Simulation summary

- Al6 As7 Ga1 [#160]: r²SCAN lowest zone-center optical phonon frequency (negative if imaginary) 40.45 cm⁻¹, lattice thermal conductivity (κ_xx + κ_yy + κ_zz)/3 at room temperature 52.04 W/(m·K), 300 K lattice thermal conductivity (LTC) transverse to the c axis 59.20 W/(m·K), c-axis component of the lattice thermal conductivity tensor at room temperature 37.73 W/(m·K), mean phonon thermal conductivity κ_ph at room temperature, excluding phonon-isotope scattering 52.40 W/(m·K)
- Br6 In1 K2 Tl3 [#5]: PET-OMAD-S (machine-learned potential) V/N 35.1 Å3/atom
- Al5 Ti1 [#182]: PBEsol+SOC density of states within about 0.4 eV of the Fermi energy 0.691 states/eV per atom, largest on-site spin moment 0.535 Bohr magnetons, maximum absolute site-resolved orbital moment m_orb 0.008 Bohr magnetons
- LuAu2GaS4 [I-4]: r²SCAN (remark: without LO-TO splitting) ω_max(Γ) 345 cm⁻¹
- As1 Ba2 Ga2 P1 Rh4 [#38]: r2SCAN+D3(BJ)-ATM+SOC density of states within about 0.4 eV of the Fermi energy 0.294 states/eV per atom, enthalpy of mixing ΔH_mix from the I4mm end members BaRh2GaAs and BaRh2GaP 1.573 meV per atom
- F6 Fe1 Sc1 [#148], constrained to the FeAuF6 lattice: LDA+U largest on-site spin moment 4.244 Bohr magnetons
- Nb2 O6 Pb1 [#12]: PET-MAD-S 1.6 (machine-learned potential) Hill shear modulus 41.91 GPa, VRH Young's modulus 108.4 GPa, Poisson's ratio ν_H in the Hill approximation 0.293, speed of sound (longitudinal, polycrystalline) 4.867 km/s, shear sound speed (polycrystalline) 2.634 km/s, θ_D from the mean sound velocity 355.4 K; vs expt.: Nb2 O6 Pb1 (phase not stated): Young's modulus = 29 GPa (298 K, poled ceramic, constant field); Nb2 O6 Pb1 (phase not stated): longitudinal speed of sound = 3300 m/s, or 3.3 km/s (ceramic)
- Ag2 Al2 La1 [#139]: LDA (remark: without LO-TO splitting) ω_max(Γ) 352 cm⁻¹